When monoclinic Hf2Zr2GeSi [C2, monoclinic] is calculated with WC (remark: doubtful: it includes the strain energy of another functional's geometry), the ΔH_mix relative to Hf4GeSi (I422) and Zr4GeSi (I422) is 1.828 meV/atom.